Simulation summary

α-SnO in P4/nmm, Ce on Sn's site by r²SCAN+rVV10 => closest cerium–oxygen distance, charge state +1 2.30 Å, Δr(Ce) from the lattice site, q = +1 0.07 Å
rhombohedral LaAlO3 in R-3c, Ce on Al's site by DD-RSH-CAM => closest cerium–oxygen distance, charge state +1 2.11 Å, Δr(Ce) from the lattice site, q = +1 0.00 Å, closest cerium–oxygen distance, charge state 0 2.18 Å, Δr(Ce) from the lattice site, q = 0 0.00 Å